First-principles data

Formula; System; Method; Remark; O 1s core-electron binding energy (CEBE) from the adsorbate-free substrate's vacuum level on a scale anchored to one measured line [eV]; O 1s binding energy shift relative to the substrate peak [eV]
hydroxylated α-cristobalite SiO2(101) (single silanols, 4.9 OH/nm²); "surface O atom (bonded to Si, and to Al of the adsorbate; 0.3 Å below the adsorbate-free surface's top heavy atom) beside the adsorbed product of the step O-H* + AlCl3 → O-AlCl2* + HCl, at a coverage of 0.61/nm²"; PBEsol ΔSCF on r2SCAN+rVV10 geometries; "its lab check passed, but had no case like this; the product may have lower forms"; 537.13; -0.81